Computed values

Compound; Symmetry; System; Functional; Remark; Result
hexagonal La2O3; P-3m1; lanthanum-site nickel, net spin moment: 2 μB for charge -1, 1 μB for charge -2, metastable defect configuration for charge -1; r²SCAN; it has rearranged away from the named sites; "total mass-weighted distortion ΔQ (-1/-2) 3.42 amu^½ Å; ΔR_max between charge states -1 and -2 0.32 Å"
alpha-Al2O3; -; interstitial iron, μ_tot(q = -1) = 1 μB, μ_tot(q = -2) = 2 μB; HISS; "one charge is never the lowest (negative U); the spin is unsure"; "total mass-weighted distortion ΔQ (-1/-2) 6.39 amu^½ Å; ΔR_max between charge states -1 and -2 0.67 Å"
4H-SiC; P63mc; P on C's site next to P on Si's site, on the hexagonal site of C and the quasi-cubic site of Si, net spin 0 μB at charge +2 and 1 μB at charge +1; HISS; "one charge is never the lowest (negative U); the pair isn't bound at some charges"; "total mass-weighted distortion ΔQ (+2/+1) 1.47 amu^½ Å; ΔR_max between charge states +2 and +1 0.22 Å"
wurtzite GaN; P63mc; pair made of nitrogen-site sulfur and interstitial hydrogen, net spin moment: 1 μB for charge +1, 0 μB for charge 0, metastable defect configuration for charge +1; DD-r2SCAN; "one charge is never the lowest (negative U); the pair isn't bound at some charges"; "total mass-weighted distortion ΔQ (+1/0) 1.90 amu^½ Å; ΔR_max between charge states +1 and 0 0.23 Å"
diamond (C); -; beryllium-vacancy complex, μ_tot(q = -1) = 1 μB, μ_tot(q = -2) = 2 μB; HISS; -; "total mass-weighted distortion ΔQ (-1/-2) 0.83 amu^½ Å; ΔR_max between charge states -1 and -2 0.26 Å"
w-AlN; -; aluminum-site iridium, μ_tot(q = 0) = 2 μB, μ_tot(q = -1) = 3 μB; HISS; -; "total mass-weighted distortion ΔQ (0/-1) 4.34 amu^½ Å; ΔR_max between charge states 0 and -1 0.33 Å"
interstitial H in the SiO2/Si(001) interface region; -; amorphous SiO2 layer, 2.7 Å away from interface 1, bonded to 1 oxygen when the charge is +1 and to 1 silicon when it is -1; HSE06; "one site in one model; a metastable level; this method missed its lab check; includes rebonding"; mass-weighted distortion ΔQ (0/-1) 5.1 amu^½ Å
rock-salt MgO; -; magnesium-site gold, μ_tot(q = +1) = 2 μB, μ_tot(q = 0) = 1 μB; DD-r2SCAN; the spin is unsure; "total mass-weighted distortion ΔQ (+1/0) 1.60 amu^½ Å; ΔR_max between charge states +1 and 0 0.20 Å"